Within DFT (r2SCAN), Sn substituting for Si at the (113) twin boundary in C54 TiSi2 (substituting for Si 1.6 Å from the boundary plane, one solute atom per 0.72 nm², with a the shortest axis and c the longest) (remark: not checked against measurements) is found to have a bulk-to-segregation-site energy difference for the solute, substitutional in bulk TiSi$_2$ as reference (negative = exothermic segregation) of 0.02 eV.